First-principles data

* Co4Sc3Cr2V3O16 (P2, #3): r²SCAN density 4.81 g/cm³, energy above competing phases 41 meV/atom, cohesive energy 5.99 eV/atom
* tungsten diboride (WB2) (R-3m, #166): r²SCAN density 12.27 g/cm³, energy above competing phases 23 meV/atom, cohesive energy 7.12 eV/atom, states at Fermi level 0.28 per eV per atom [observed: WB2 (phase not stated): density 13 g/cm³]
* Cs8ThPt6 (R-3, #148): r2SCAN+rVV10 density 7.44 g/cm³, energy above competing phases 168 meV/atom, cohesive energy 3.50 eV/atom
* LiAg3Ta4O12 (R3, #146): r²SCAN density 8.71 g/cm³, energy above competing phases 18 meV/atom, cohesive energy 6.20 eV/atom
* Ag6Re2O8TeS (P21, #4): r²SCAN density 6.28 g/cm³, energy above competing phases 83 meV/atom, cohesive energy 4.24 eV/atom
* Cu11Mg4Sn4SbTe20 (I-42m, #121): r2SCAN+rVV10 density 5.63 g/cm³, energy above competing phases 34 meV/atom, cohesive energy 3.28 eV/atom, states at Fermi level 0.07 per eV per atom
* FeOF (Pnma): r2SCAN+U density 4.38 g/cm³, energy above competing phases 15 meV/atom [observed: FeOF (rutile, P42/mnm): density 4.56 g/cm³ (X-ray density, X-ray cell)]
* Ni16MoSi7O32 (P-43m, #215): r2SCAN+U density 5.43 g/cm³
* CaYSc4O8 (Pmn21, #31): r²SCAN density 4.42 g/cm³, energy above competing phases 32 meV/atom, cohesive energy 6.87 eV/atom, states at Fermi level 0.14 per eV per atom
* VMo2N5 (Cmcm, #63): r2SCAN+rVV10 density 5.71 g/cm³, energy above competing phases 278 meV/atom, cohesive energy 5.57 eV/atom, states at Fermi level 0.42 per eV per atom
* CsLaCdTe3 (Cmcm, #63): r²SCAN density 5.17 g/cm³, energy above competing phases -22 meV/atom, cohesive energy 3.47 eV/atom [observed: density 5.404 g/cm³ (orthorhombic, calculated from X-ray cell)]
* ordered Sr0.5Ca0.5HfO3 (Pmc21, #26): r2SCAN+rVV10 density 7.37 g/cm³, energy above competing phases 10 meV/atom, cohesive energy 7.17 eV/atom
* Ni2Ge (C2/m): r²SCAN density 8.91 g/cm³, cohesive energy 4.59 eV/atom, states at Fermi level 0.672 per eV per atom
* Hf20TlC16Sb8 (P-3m1, #164): r2SCAN+rVV10 density 10.44 g/cm³, cohesive energy 7.18 eV/atom, states at Fermi level 0.153 per eV per atom
* La4Sb3N (I-42d): r2SCAN+rVV10 density 6.22 g/cm³, cohesive energy 5.22 eV/atom
* ZrS (C2/m): r²SCAN density 5.18 g/cm³, energy above competing phases 238 meV/atom, cohesive energy 5.94 eV/atom, states at Fermi level 0.41 per eV per atom
* CuInZrSeS2 (Cmcm): r²SCAN density 5.11 g/cm³, energy above competing phases 82 meV/atom, cohesive energy 4.45 eV/atom
* Cu2In3Sn (Fmm2, #42): r²SCAN density 8.29 g/cm³, energy above competing phases 69 meV/atom, cohesive energy 3.03 eV/atom, states at Fermi level 0.29 per eV per atom
* Na2TiGeO5 (P4/nmm): r²SCAN density 3.61 g/cm³, energy above competing phases -12 meV/atom, cohesive energy 5.21 eV/atom [observed: density 3.56 g/cm³ (single crystal, X-ray density, X-ray diffraction)]
* ReIr2 (Pnma): r²SCAN density 22.15 g/cm³, energy above competing phases 31 meV/atom, cohesive energy 7.48 eV/atom, states at Fermi level 0.85 per eV per atom
* Zn5In4As4Te5 (Imm2, #44): r2SCAN+rVV10 density 5.66 g/cm³, energy above competing phases 4 meV/atom
* cesium graphite (CsC8) (P6222, #180): r2SCAN+rVV10 density 3.03 g/cm³, energy above competing phases -15 meV/atom, cohesive energy 7.02 eV/atom, states at Fermi level 0.18 per eV per atom
* ferroelectric lithium niobate: r²SCAN density 4.64 g/cm³, energy above competing phases -27 meV/atom, cohesive energy 6.10 eV/atom [observed: density 4.7 g/cm³ (single crystal, Li-deficient)]
* Rb2CuVTe2Se2 (Fdd2, #43): r2SCAN+rVV10 density 4.55 g/cm³, energy above competing phases 29 meV/atom, cohesive energy 3.52 eV/atom